First-principles data

[DFT (r2SCAN)] SnPaN in P4/nmm, 119Sn Mössbauer effect: isomer shift against CaSnO3 or SnO2 (Sn) = 2.16 mm/s, quadrupole splitting (Sn) = 1.49 mm/s, field gradient Vzz (Sn) = -18.0 ×10²¹ V/m², field gradient's asymmetry (Sn) = 0.00